| Crystal | Symmetry | Case | Functional | Result |
|---|---|---|---|---|
| CaVSiO5 | P21/c | neutral Si vacancy | r2SCAN+U | total magnetic moment change ΔM upon vacancy formation 0.00 μB |
| hexagonal LaNiIn (20-21) surface | P-62m, hexagonal | non-spin-polarized | DFT (r2SCAN) | surface formation energy 1.00 J m⁻² |